Simulation summary

r2SCAN predicts that the Mo_Ru + H_i defect complex in Ru (P6_3/mmc) (96-site supercell, pair separation 3.31 Å, 3 common host neighbors, H coordinated by 6 Ru) has a shortest H-Ru interatomic distance of 1.92 Å.

rev-vdW-DF2 gives NH2NH adsorbed on (321)-oriented Mo precovered with ethylbenzene at 1.2 × 10¹⁴ molecules/cm² (1.67 nm² cell, PhEt: ethylbenzene) (remark: this method missed its lab check on clean surfaces; the clean surface's cell may differ in width) an adsorption energy relative to that on the clean surface (positive = destabilized) of 0.09 eV.

r2SCAN gives silver at the coincidence-lattice interface between Mo(110) and the Si-terminated (111) face of cubic 3C-SiC (solute at the most compressed of the Mo sites, 0.84 nm² of interface per solute, matching 6:5 surface unit cells, rotated 19.5°, SiC at 2.3% and 0.2% strain) (remark: not checked against measurements; an idealized interface, with no sites tried inside the SiC) an impurity segregation energy with respect to the substitutional position in bulk Mo (negative = attractive) of -0.14 eV.

r2SCAN gives an O atom (bonded to 3 Ga; 3.30 Å from the defect) at an O vacancy with one H 2.9 Å away (charge -1; as H on metal; the missing O was bonded to 3 Ga; the metals nearest to the vacant site are Ga at 1.3 Å, Ga at 1.6 Å, Ga at 2.6 Å, Ga at 3.5 Å and Ga at 3.5 Å) in amorphous-phase Ga2O3 (remark: such values missed their lab check; a learned potential made the glass; metals trap two of the electrons) a ¹⁷O C_Q of 5.73 MHz and an asymmetry ηQ of the quadrupole coupling tensor of 0.55.

harmonic transition-state theory on optB88-vdW//rev-vdW-DF2 predicts that surface decomposition of NiHCl* to NiCl* + H* on the Al termination of NiAl(100) (remark: the same calculation in rev-vdW-DF2 missed its lab check on barriers) has a log10(kf/s⁻¹) at 200 °C of 7.3, a log10(kf/s⁻¹) at 300 °C of 8.4, a log10(kf/s⁻¹) at 400 °C of 9.2 and a base-10 logarithm of the per-site reverse rate constant in s⁻¹ at 300 °C and unit coverages of 9.1.

PBEsol ΔSCF on r²SCAN geometries gives a technetium dopant on a hafnium site in monoclinic hafnia (P2$_{1}$/c) (charge +3, atom: O with 1 Tc at 1.80 Å and 2 Hf at 2.27 to 2.32 Å, 1.8 Å from the defect) (remark: such values missed their lab check; less sure, as charge may have moved towards the hole) an O 1s XPS chemical shift vs. the equivalent site in the defect-free crystal of 1.71 eV and an O 1s core-level shift with respect to the site-averaged pristine bulk value of 1.48 eV.

r²SCAN on HSE06 geometries gives N on O's site next to N on O's site in HfZrO4 (Pc) (polar orthorhombic phase, Hf and Zr in alternate (001) planes, charge +1, spin 1/2, on the O site with 1 Hf and 2 Zr at a mean 2.11 Å and the O site with 1 Hf and 2 Zr at a mean 2.11 Å, about C1 symmetry, nucleus: O with 2 Hf at 2.13 to 2.25 Å and 2 Zr at 2.13 to 2.26 Å, 3.13 Å from the atom with the most spin) an oxygen-17 quadrupole coupling constant (QCC) of -0.88 MHz and a N↑ − N↓ in the atom's Voronoi cell of 0.008 electrons.

r2SCAN gives zirconium-doped anatase TiO2 (I41/amd), 3.12% Ti-site substitution, 9.1×10²⁰ cm⁻³ (neutral dopants on a regular lattice, r2SCAN cell of the dopant-free crystal, SOC off) (remark: not checked against measurements) a change in VBM energy due to doping, with the host atom cores as reference of -0.012 eV, an unfolded spectral weight of the valence band maximum of 99 %, a zirconium character of the valence band edge of 0.1 %, an energy shift of the bottom of the conduction band on doping, with the cores of the host atoms lined up of 0.019 eV, a spectral weight retained by the conduction band edge of 97 % and a percentage contribution of zirconium to the conduction band minimum (CBM) of 0.6 %.